First-principles data

rutile MgF2 in P42/mnm, No. 136 by HSE06+BSE → binding energy of the lowest zero-momentum exciton 1.755 eV, first bright exciton energy E_X 8.026 eV, n(589 nm) with excitonic effects 1.439; vs experimental value: refractive index 1.378 (293 K)
K3HF2 in P-3m1, No. 164 by DFT (r2SCAN) (remark: doubtful) → directionally averaged hole effective mass (harmonic mean) 4.239 m_e
MgGaAlSeS2Te in P1, No. 1, +1.6% biaxial strain in the (001) plane, other dimensions held by DFT (r2SCAN) → lowest zone-center optical phonon frequency (negative if imaginary) 75.02 1/cm, mean electronic dielectric constant ε_∞ 5.284, direction-averaged n(0) 2.299
Ca2Bi2O7 in P-1 by PBEsol+U (remark: doubtful) → directionally averaged hole effective mass (harmonic mean) 3.231 m_e